DFT results

With r²SCAN, we obtain for tetragonal CoIn4Sc5 (space group #123) a mean atomic volume of 21.1 Å³ per atom.